Within HSE06-D3//r2SCAN+rVV10, SOCl$_{2}$/anatase-TiO$_{2}$(101), clean surface (molecular adsorption, coverage 0.86 nm⁻²) (remark: not checked against measurements) is found to have an E$_{ad}$ (negative values indicate attraction to the surface) of -0.91 eV.
Au on Si's site next to interstitial H in diamond cubic Si (Fd-3m) (charge -1, spin 1/2, about C1 symmetry, nucleus: Si with 3 Si at 2.32 to 2.34 Å, 1 H at 2.40 Å and 1 Au at 2.41 Å, 4.08 Å from the atom with the most spin) was studied in r2SCAN on HSE06 geometries, where its net spin within the atom's Voronoi cell equals -0.002 electrons.
The coherent twin boundary with (111) as the twin plane in gallium antimonide (No. 216) (ortho-twin, ε$_{∥}$ = −2% (biaxial), boundary spacing 36 Å) was studied in HSE06 on r2SCAN geometries (remark: not checked against measurements), where its computed band gap of the perfect crystal equals 0.901 eV.
Within r2SCAN+rVV10, methoxo(methyl)bis(methylcyclopentadienyl)hafnium adsorbed on Cu2O(100) with 5.6 bridging OH per nm² (a model of copper's native oxide) (1.43 nm² cell) is found to have a minimum O(molecule)–H(surface) distance of 2.03 Å and a sum of the Bader net atomic charges over the adsorbed molecule of 0.01 e.
An In atom (bonded to 6 O; 3.96 Å from the defect) at interstitial H (charge -1; as H on metal; nearest metals Zn at 1.6 Å, Zn at 1.7 Å, In at 2.9 Å, In at 3.1 Å and Zn at 3.3 Å) in amorphous indium gallium zinc oxide with an atomic ratio of In:Ga:Zn = 2:1:3 was studied in HSE06 on r2SCAN geometries (remark: such values missed their lab check, which had only other elements; a learned potential made the glass; usually not the lowest form at this charge), where its QCC C_Q for In-115 equals 298 MHz.
Within DFT-r2SCAN, a Zn atom (bonded to 5 O; 2.36 Å from the defect) at interstitial H (charge -1; as a hydroxyl; nearest metals Zn at 2.4 Å, Zn at 2.5 Å, Zn at 2.8 Å, In at 2.9 Å and Ga at 2.9 Å) in amorphous indium gallium zinc oxide with an atomic ratio of In:Ga:Zn = 1:3:2 (remark: such values missed their lab check; a learned potential made the glass; metals trap two of the electrons, and in HSE06 such forms are almost never as stable as charge +1) is found to have a ⁶⁷Zn quadrupole coupling constant (C_Q) of -21.5 MHz and a quadrupolar asymmetry parameter η$_{Q}$ of 0.27.
The reaction HfCl3* + F* → Hf vacancy + HfFCl3(g) at a top Hf atom (originally bonded to 6 F) on glassy HfF$_{4}$ (1.39 nm² supercell) was studied in ωB97M-V//r2SCAN+rVV10 (remark: not checked against measurements; a state may be metastable; one site of one small amorphous model), where its desorption energy of the etching product equals 2.78 eV.
the gas-phase dissociative ionization e⁻ + AlMeBr2 → AlMeBr + Br⁺ + 2 e⁻ was studied in CCSD(T)//ωB97X-D3(BJ) (remark: not checked against measurements), where its 0 K thermochemical limit for the reaction equals 16.05 eV.
Within r2SCAN+rVV10 on r2SCAN geometries, an extra Mn atom in amorphous SiO2 (charge 0, mean over cells) (remark: not checked against measurements; a learned potential made the glass) is found to have an E$_{m}$ for migration 10 Å away from the lowest-energy site of 1.91 eV.
the reaction RuO(PhEt)* → Ru(PhEt)* + O* on Ru(0001) (PhEt: ethylbenzene) was studied in optB88-vdW//rev-vdW-DF2 (remark: this method puts whole depositions too far uphill), where its ΔE$_{rxn}$ (species adsorbed separately) equals -0.57 eV.
Within a collision-limit estimate on CCSD(T)//PBE0-D3(BJ), the gas-phase reaction Si(nPr)Cl3 → Si(nPr)Cl2 + Cl (remark: not checked against measurements) is found to have an upper bound on log10(k∞/s⁻¹) at 200 °C of -33.9, an upper bound on log10(k∞/s⁻¹) at 300 °C of -25.0 and an upper bound on log10(k∞/s⁻¹) at 400 °C of -18.7.
Co adatom on free-standing graphene with a F-passivated six-atom pore (one ring missing), one F on each of the 6 rim atoms (adsorbed state, relaxed) was studied in r2SCAN+rVV10 (remark: this method missed its lab check), where its d$_{⊥}$ from the sheet mid-plane equals 1.60 Å.
Within PBE0-D3(BJ)//ωB97X-D3(BJ), the gas-phase dissociation Rh(CO)(CNMe) → Rh(CO) + CNMe (CNMe: methyl isocyanide) (remark: not checked against measurements) is found to have a BDE(0 K) of 1.87 eV.
gaseous MoCl5(NHMe2)⁻ (triplet, anion of: pentachloro(dimethylamine)molybdenum) was studied in ωB97X-D3(BJ), where its maximum Cl-Mo-N angle equals 173 degrees.
Al(CH$_{3}$)$_{2}$* + CuI* → Al(CH$_{3}$)$_{2}$I* + Cu* on θ-CuAl$_{2}$(001) (Al termination) was studied in rev-vdW-DF2, where its length of the breaking Cu-I bond in the transition state equals 4.21 Å, its length of the forming Al-I bond in the transition state equals 2.64 Å, its magnitude of the TS imaginary frequency with the slab atoms held fixed equals 15 cm^-1, its transition-state net Bader charge of the adsorbate equals -1.25 e and its ΔE$_{ZPE}$‡ for the forward reaction equals 0.00 eV.
Within r2SCAN+rVV10, the reaction Si-C + NH3 → Si-NH2 + H-C of one molecule with one Si-C bond in hydrogenated amorphous silicon carbonitride (SiCN:H) with 21% H (modelled as Si46N32C26H28) (mean over 3 typical bonds) (remark: barely checked against measurements; the glass is a bond-switching model; this glass's gap and easiest reactions may be those of defects; probably about 0.2 eV too low, to judge by coupled cluster on molecules; many such bonds gave no path; at some sites a higher saddle may lie on the way; at some sites it includes the molecule's move from another atom, where it may react more easily) is found to have an E$_{TS}$ − E(lowest state of the molecule beside the bond) of 1.76 eV.